DFT results

trigonal IInO<sub>6</sub>Ra (space group P312) / DFT-r2SCAN / enthalpy of formation: -1.52 eV/atom